formula; system; theory; remark; quadrupole coupling C_Q of ⁶⁷Zn [MHz]
a-InGaZnO₄ obtained at a quenching rate of 3 K ps⁻¹; "Zn atom (bonded to 4 O; 3.47 Å from the defect) at interstitial H (charge +1; as a hydroxyl; nearest metals Zn at 2.4 Å, Zn at 2.4 Å, In at 2.6 Å, Zn at 2.7 Å and In at 2.9 Å)"; LAK on r2SCAN geometries; "such values missed their lab check; a learned potential made the glass"; -17.1